compound, system, method, remark, result
outward diffusion of N at the stepped Rh(211) surface, "the most weakly bound atom of an adsorbed layer of 9.9 N atoms/nm² (7 per cell), with the others left on the surface, from its most stable site up to 2.15 Å deep to that on the surface", BEEF-vdW + harmonic transition-state theory on rescaled rev-vdW-DF2 geometries and vibrations, "not checked against measurements; a whole plane shifted sideways, so it may depend on the slab's size", "log₁₀ k (T = 200 °C, k in s⁻¹) 5.7; log₁₀ k (T = 300 °C, k in s⁻¹) 7.0; log₁₀ k (T = 400 °C, k in s⁻¹) 7.9"
CaMgSi2O6 glass, "reaction Ca-O + H2 → Ca-H + H-O of one molecule with one Ca-O bond, at one 2.24 Å bond picked for a low transition state, with the attacked Ca bonded to 5 O, and the leaving O to 1 Si, 1 Mg and 1 Ca at angles of 99° and 107° to the bond", transition-state theory on r2SCAN+rVV10, not checked against measurements; a learned potential made the glass; other bonds change too; may be several orders of magnitude too high; the search is unsure in glasses with a metal; the attacked bond doesn't fully break; no tunnelling or back reaction, log10 of the rate constant in s⁻¹ from the pre-reaction complex at 25 °C -6.4; log10 of the number of reactions per bond per second at 25 °C when equilibrated with the gas at 1 bar -13.9
Si diffusion into the Nb(110) surface, "1.6 Si atoms/nm² coverage, out of the favoured surface site into the favoured site 2.15 to 4.3 Å below the surface", rev-vdW-DF2 + harmonic transition-state theory, not checked against measurements; a lower route may have been missed; the saddle leads to a state with a displaced host atom, "log₁₀ k (T = 200 °C, k in s⁻¹) -25.3; log₁₀ k (T = 300 °C, k in s⁻¹) -18.7; log₁₀ k (T = 400 °C, k in s⁻¹) -14.1"